First-principles data

## CSi$_{5}$ (P3m1)
SevenNet-0 (machine-learned potential) results
volume: 16.4 Å³ per atom